rhombohedral CdCN2 (R-3m, no. 166), (0001) biaxial strain, ε = -1%
functional: r2SCAN
strain energy: 1.120 meV atom⁻¹
⟨σ_∥⟩ (tension positive): -1.382 GPa

alpha-BeO, [1-100]–[11-20] shear strain: +4.5%
functional: Tersoff (force field)
strain energy: 8.516 meV atom⁻¹
shear stress: 8.142 GPa

RbK2LaCl6 (R3), +4.5% uniaxial strain along [0001], other dimensions held
functional: PBEsol
strain energy: 3.512 meV atom⁻¹
uniaxial normal stress (compression negative): 0.706 GPa

tetragonal ZnBeS2 (P-4m2, no. 115), uniaxial strain ∥ [001]: -1.5%
functional: LAK
strain energy: 1.192 meV atom⁻¹
uniaxial normal stress (compression negative): -1.341 GPa

rutile GeO2 (P42/mnm), +3.6% shear strain between [001] and [100]
functional: AM05
strain energy: 5.204 meV atom⁻¹
shear stress: 4.707 GPa

cubic AlN (Fm-3m, no. 225), (001) biaxial strain, ε = -3.6%
functional: PET-OMat-S (machine-learned potential)
strain energy: 33.64 meV atom⁻¹
⟨σ_∥⟩ (tension positive): -19.88 GPa

rhombohedral Al2InB2As5 (R3m, no. 160), [11-20]–[0001] shear strain: +1.12%
functional: r2SCAN+D3(BJ)
strain energy: 0.326 meV atom⁻¹
shear stress: 0.467 GPa

tetragonal AlGa2InP4 (P-4m2, no. 115), (001) biaxial strain, ε = +1%
functional: SevenNet-0 (machine-learned potential)
strain energy: 1.405 meV atom⁻¹
⟨σ_∥⟩ (tension positive): 1.020 GPa

rhombohedral LiH (R3m, no. 160), (0001) biaxial strain, ε = -1.5%
functional: PBEsol
strain energy: 1.284 meV atom⁻¹
⟨σ_∥⟩ (tension positive): -1.760 GPa

rhombohedral ZnBeTe2 (R3m, no. 160), (0001) biaxial strain, ε = +1.5%
functional: PET-OMAD-S (machine-learned potential)
strain energy: 3.923 meV atom⁻¹
⟨σ_∥⟩ (tension positive): 1.631 GPa

vacancy-ordered double perovskite SnRb2Cl6, uniaxial strain ∥ [001]: -2%
functional: r2SCAN
strain energy: 0.539 meV atom⁻¹
uniaxial normal stress (compression negative): -0.294 GPa

wurtzite BP (P63mc, no. 186), uniaxial strain ∥ [11-20]: +3%
functional: r2SCAN
strain energy: 12.81 meV atom⁻¹
uniaxial normal stress (compression negative): 11.63 GPa

monoclinic SiO2 (P21/c, no. 14), (100) biaxial strain, ε = +0.75%
functional: r2SCAN
strain energy: -0.397 meV atom⁻¹
⟨σ_∥⟩ (tension positive): 0.478 GPa

Ba2SeH2 (I4/mmm), -0.5% biaxial strain in the (100) plane
functional: r2SCAN+D3(BJ)
strain energy: 0.324 meV atom⁻¹
⟨σ_∥⟩ (tension positive): -0.437 GPa

SnSiGe2 (Pmm2), -2.4% uniaxial strain along [100], other dimensions held
functional: PBEsol
strain energy: 5.714 meV atom⁻¹
uniaxial normal stress (compression negative): -3.133 GPa

tetragonal InCuGeS4 (I-4, no. 82), (100) biaxial strain, ε = +1%
functional: PBEsol
strain energy: 0.869 meV atom⁻¹
⟨σ_∥⟩ (tension positive): 0.633 GPa

FeCo4Mn (P6/mmm), -1.2% uniaxial strain along [0001]
functional: MEAM (force field)
strain energy: 1.468 meV atom⁻¹
uniaxial normal stress (compression negative): -3.518 GPa

K2NiF4-type Ca2SiO4 (I4/mmm), +2% biaxial strain in the (100) plane
functional: BEEF-vdW
strain energy: 7.032 meV atom⁻¹
⟨σ_∥⟩ (tension positive): 5.213 GPa

monoclinic Al2GaInP4 (Cm, no. 8), (001) biaxial strain, ε = -4.5%
functional: GFN1-xTB (tight binding)
strain energy: 35.99 meV atom⁻¹
⟨σ_∥⟩ (tension positive): -5.838 GPa

tetragonal Mg5Se2Te3 (I-4m2, no. 119), uniaxial ε_[001] = +1.6%, ε_⊥ = 0
functional: TM
strain energy: 1.133 meV atom⁻¹
uniaxial normal stress (compression negative): 0.771 GPa

In2Ga2AsP2Sb (P2), -1% biaxial strain in the (100) plane
functional: LDA
strain energy: 1.555 meV atom⁻¹
⟨σ_∥⟩ (tension positive): -0.974 GPa

spinel Ga2ZnO4, uniaxial strain ∥ [110]: +3%
functional: SevenNet-0+D3(BJ) (machine-learned potential)
strain energy: 5.103 meV atom⁻¹
uniaxial normal stress (compression negative): 5.107 GPa

monoclinic GaCl (C2/m, no. 12), [100]–[010] shear strain: +2.4%
functional: MACE-MPA-0+D3(BJ) (machine-learned potential)
remark: doubtful: it relaxed to a cell whose proportions differ from the given one's by over 8%
strain energy: 0.860 meV atom⁻¹
shear stress: 0.396 GPa

Sr6AsN (C2/m), -3% uniaxial strain along [100]
functional: CHGNet 0.3.0 (machine-learned potential)
strain energy: 1.833 meV atom⁻¹
uniaxial normal stress (compression negative): -0.482 GPa

monoclinic ScO2 (C2/m, no. 12), uniaxial strain ∥ [100]: +1.5%
functional: PBEsol
strain energy: 1.779 meV atom⁻¹
uniaxial normal stress (compression negative): 3.696 GPa

rhombohedral SnPb3S4 (R-3m, no. 166), (0001) biaxial strain, ε = +2.4%
functional: vdW-DF-cx
strain energy: 7.042 meV atom⁻¹
⟨σ_∥⟩ (tension positive): 1.825 GPa

trigonal Ge3N4 (P31c, no. 159), (11-20) biaxial strain, ε = +3.6%
functional: PET-OMat-S (machine-learned potential)
strain energy: 32.32 meV atom⁻¹
⟨σ_∥⟩ (tension positive): 10.88 GPa

Mg4SnSe2Te3 (R3m), +2% biaxial strain in the (0001) plane, other dimensions held
functional: PBEsol
strain energy: 7.236 meV atom⁻¹
⟨σ_∥⟩ (tension positive): 2.252 GPa

trigonal AlSc2N3 (P-3m1, no. 164), (0001) biaxial strain, ε = -1%
functional: PBEsol
strain energy: 3.573 meV atom⁻¹
⟨σ_∥⟩ (tension positive): -5.600 GPa

orthorhombic VNbO5 (Ama2, no. 40), ε_biax = +3.6% in the (001) plane, all other strains zero
functional: PBEsol
strain energy: 23.73 meV atom⁻¹
⟨σ_∥⟩ (tension positive): 5.045 GPa

MgHgZn2S4 (R3m), +2.4% biaxial strain in the (0001) plane, other dimensions held
functional: LDA
strain energy: 11.58 meV atom⁻¹
⟨σ_∥⟩ (tension positive): 3.494 GPa

1T-TiS2 (P-3m1, no. 164), [11-20]–[1-100] shear strain: +3.38%
functional: HSE06+D3(BJ)
strain energy: 4.573 meV atom⁻¹
shear stress: 2.408 GPa